According to r²SCAN+rVV10, Cu5 adsorbed on the fluorinated α-Al$_{2}$O$_{3}$(0001) surface with 15.3 bridging F atoms per nm² (unreacted with the surface) (remark: this method missed its lab check; the program warned about an electronic state) has an energy of the heaped or upright form less the flat-lying form of -0.05 eV.

According to r²SCAN+rVV10, Al_6 on single-layer WS$_{2}$ (unreacted with the surface) (remark: this method missed its lab check; a larger cell may hold a lower, longer shape) has an energy of the heaped or upright form less the flat-lying form of -0.77 eV.

At the PBEsol level, the clean AlN(10-10) surface with an adsorbed Mn_5 cluster (unreacted with the surface) (remark: the same calculation in r2SCAN+rVV10 missed its lab check) shows an energy of the heaped or upright form less the flat-lying form of 0.67 eV.

At the RPBE level, a 4-atom Au cluster on Ta(110) (unreacted with the surface) (remark: the same calculation in r2SCAN+rVV10 missed its lab check) shows an energy of the heaped or upright form less the flat-lying form of 1.35 eV.

According to RPBE, 4-atom Ti cluster on the Al(111) surface (unreacted with the surface) (remark: the same calculation in r2SCAN+rVV10 missed its lab check) has an energy of the heaped or upright form less the flat-lying form of 0.83 eV.

According to PBEsol, 6-atom Ir cluster on the Cu(100) surface (unreacted with the surface) (remark: the same calculation in r2SCAN+rVV10 missed its lab check; a larger cell may hold a lower, longer shape) has an energy of the heaped or upright form less the flat-lying form of 1.61 eV.

At the r²SCAN+rVV10 level, 4-atom Ta cluster on the Ru(0001) surface (unreacted with the surface) (remark: this method missed its lab check) shows an energy of the heaped or upright form less the flat-lying form of 2.02 eV.

According to r²SCAN+rVV10, aluminum cluster containing 3 atoms on alpha-cristobalite SiO$_{2}$(101), single silanol density 4.9 per nm² (unreacted with the surface) (remark: this method missed its lab check; may include a change of the surface itself; rests on an intact structure that is metastable against reacting with the surface) has an energy of the heaped or upright form less the flat-lying form of -0.20 eV.

According to RPBE, 6-atom Ir cluster on the Mo(110) surface (unreacted with the surface) (remark: the same calculation in r2SCAN+rVV10 missed its lab check) has an energy of the heaped or upright form less the flat-lying form of 2.79 eV.

According to r²SCAN+rVV10, a 5-atom Ag cluster on bare TiC(100) (unreacted with the surface) (remark: this method missed its lab check) has an energy of the heaped or upright form less the flat-lying form of -0.14 eV.

According to PBEsol, the clean RuO$_{2}$(110) surface with an adsorbed Ir_5 cluster (unreacted with the surface) (remark: the same calculation in r2SCAN+rVV10 missed its lab check; the slab's magnetism may be an artefact) has an energy of the heaped or upright form less the flat-lying form of -1.18 eV.

According to PBEsol, a 6-atom Cu cluster on Si(111), with one H on each top Si atom (unreacted with the surface) (remark: the same calculation in r2SCAN+rVV10 missed its lab check; a larger cell may hold a lower, longer shape; rests on an intact structure that is metastable against reacting with the surface) has an energy of the heaped or upright form less the flat-lying form of 0.29 eV.

At the rev-vdW-DF2 level, a 3-atom Sb cluster on monolayer MoS2 (unreacted with the surface) (remark: the same calculation in r2SCAN+rVV10 missed its lab check) shows an energy of the heaped or upright form less the flat-lying form of 1.09 eV.

At the r²SCAN+rVV10 level, Mo_2/θ-TaN(0001):NH (1 ML, on the next N sites) (unreacted with the surface) (remark: this method missed its lab check; rests on an intact structure that is metastable against reacting with the surface; the slab's magnetism may be an artefact; an idealized termination) shows an energy of the heaped or upright form less the flat-lying form of -0.06 eV.

According to PBEsol, a 5-atom ruthenium nucleus on the clean monoclinic HfO$_{2}$(-111) surface (unreacted with the surface) (remark: the same calculation in r2SCAN+rVV10 missed its lab check) has an energy of the heaped or upright form less the flat-lying form of -1.25 eV.

According to rev-vdW-DF2, a 3-atom Cu cluster on bare α-MoO3(010) (unreacted with the surface) (remark: the same calculation in r2SCAN+rVV10 missed its lab check; may include a change of the surface itself) has an energy of the heaped or upright form less the flat-lying form of 0.14 eV.

According to rev-vdW-DF2, Mo_6 on monolayer h-BN (unreacted with the surface) (remark: the same calculation in r2SCAN+rVV10 missed its lab check) has an energy of the heaped or upright form less the flat-lying form of -2.89 eV.

According to PBEsol, W_3 on TiN(111) with the next N plane completely substituted by F (unreacted with the surface) (remark: the same calculation in r2SCAN+rVV10 missed its lab check; rests on an intact structure that is metastable against reacting with the surface; an idealized termination) has an energy of the heaped or upright form less the flat-lying form of -0.12 eV.

At the PBEsol level, the clean GaN(10-10) surface with an adsorbed Ni_5 cluster (unreacted with the surface) (remark: the same calculation in r2SCAN+rVV10 missed its lab check) shows an energy of the heaped or upright form less the flat-lying form of 0.01 eV.

According to PBEsol, Au_4 on single-layer WSe$_{2}$ (unreacted with the surface) (remark: the same calculation in r2SCAN+rVV10 missed its lab check) has an energy of the heaped or upright form less the flat-lying form of -0.91 eV.

According to r²SCAN+rVV10, Cu_4/H:Ge(100)-(2×1), each dimer atom singly H-capped (unreacted with the surface) (remark: this method missed its lab check; may include a change of the surface itself; an atom lies within the surface; rests on an intact structure that is metastable against reacting with the surface; the flat form isn't level) has an energy of the heaped or upright form less the flat-lying form of 0.29 eV.

According to PBEsol, 6-atom Pt cluster on the Ir(111) surface (unreacted with the surface) (remark: the same calculation in r2SCAN+rVV10 missed its lab check; a larger cell may hold a lower, longer shape) has an energy of the heaped or upright form less the flat-lying form of 1.11 eV.

At the rev-vdW-DF2 level, Ta_2 on ML 1T-HfS$_{2}$ (unreacted with the surface) (remark: the same calculation in r2SCAN+rVV10 missed its lab check; rests on an intact structure that is metastable against reacting with the surface) shows an energy of the heaped or upright form less the flat-lying form of 1.25 eV.

According to r²SCAN+rVV10, a 6-atom Ru cluster on W(110) (unreacted with the surface) (remark: this method missed its lab check) has an energy of the heaped or upright form less the flat-lying form of 2.55 eV.